Simulation summary

Calculations on Nb4GePN2 (P-6m2, hexagonal) with PBEsol+DMFT yield a largest persistent d-electron local moment in the paramagnet of 0.105 μ_B, an instantaneous d-shell moment (maximum over sites) of 1.683 μ_B and a quasiparticle mass renormalization of 1.085. Calculations on MgNiO2 (Pmmm) (-4.5% uniaxial strain along [001], other dimensions held) with PBEsol+DMFT yield a largest persistent d-electron local moment in the paramagnet of 1.866 μ_B and an instantaneous d-shell moment (maximum over sites) of 1.899 μ_B. Calculations on Cs3NbSeTe3 (R3m, rhombohedral) with PBEsol+DMFT yield a largest persistent d-electron local moment in the paramagnet of 0.022 μ_B and an instantaneous d-shell moment (maximum over sites) of 1.698 μ_B. With PBEsol+DMFT, we obtain for TaVN (P-3m1, trigonal) a largest persistent d-electron local moment in the paramagnet of 0.143 μ_B, an instantaneous d-shell moment (maximum over sites) of 1.796 μ_B and a quasiparticle mass renormalization of 1.162. With PBEsol+DMFT, we obtain for TlCdRhBr6 (P312, trigonal) a largest persistent d-electron local moment in the paramagnet of 0.000 μ_B and an instantaneous d-shell moment (maximum over sites) of 1.127 μ_B. With PBEsol+DMFT, we obtain for TaTi3 (I4/mmm) (on the lattice of TaAl3) a largest persistent d-electron local moment in the paramagnet of 0.199 μ_B, an instantaneous d-shell moment (maximum over sites) of 1.653 μ_B and a quasiparticle mass renormalization of 1.177. With PBEsol+DMFT, we obtain for PdCuO2 (C2/m) (on the lattice of PdAgO2) a largest persistent d-electron local moment in the paramagnet of 0.130 μ_B, an instantaneous d-shell moment (maximum over sites) of 1.158 μ_B and a quasiparticle mass renormalization of 1.069. With PBEsol+DMFT, we obtain for MnSnO3 (R-3, rhombohedral) (fixed MgSnO3 cell) a largest persistent d-electron local moment in the paramagnet of 4.838 μ_B and an instantaneous d-shell moment (maximum over sites) of 4.854 μ_B. With PBEsol+DMFT, we obtain for VP (P-6m2, hexagonal) a largest persistent d-electron local moment in the paramagnet of 0.102 μ_B, an instantaneous d-shell moment (maximum over sites) of 1.837 μ_B and a quasiparticle mass renormalization of 1.229. Calculations on AuCoS2 (R-3m, rhombohedral) with PBEsol+DMFT yield a largest persistent d-electron local moment in the paramagnet of 0.000 μ_B and an instantaneous d-shell moment (maximum over sites) of 1.259 μ_B. With PBEsol+DMFT, we obtain for ordered MnS0.25Se0.75 (Cm, monoclinic) (remark: not the ground state) a largest persistent d-electron local moment in the paramagnet of 4.815 μ_B and an instantaneous d-shell moment (maximum over sites) of 4.833 μ_B. Calculations on Ti2Mo2C3 (C2/m, monoclinic) with PBEsol+DMFT yield a largest persistent d-electron local moment in the paramagnet of 0.057 μ_B, an instantaneous d-shell moment (maximum over sites) of 1.736 μ_B and a quasiparticle mass renormalization of 1.093. With PBEsol+DMFT, we obtain for CaFeOS (P21, monoclinic) (+2.4% (100) biaxial strain, out-of-plane dimension fixed) a largest persistent d-electron local moment in the paramagnet of 3.805 μ_B and an instantaneous d-shell moment (maximum over sites) of 3.833 μ_B. With PBEsol+DMFT, we obtain for gamma TiAl a largest persistent d-electron local moment in the paramagnet of 0.308 μ_B, an instantaneous d-shell moment (maximum over sites) of 1.661 μ_B and a quasiparticle mass renormalization of 1.310. With PBEsol+DMFT, we obtain for HfMo4Se10 (P-3m1, trigonal) a largest persistent d-electron local moment in the paramagnet of 0.183 μ_B, an instantaneous d-shell moment (maximum over sites) of 1.834 μ_B and a quasiparticle mass renormalization of 1.122. With PBEsol+DMFT, we obtain for VSnTaS6 (P3m1, trigonal) a largest persistent d-electron local moment in the paramagnet of 1.005 μ_B, an instantaneous d-shell moment (maximum over sites) of 1.985 μ_B and a quasiparticle mass renormalization of 1.802.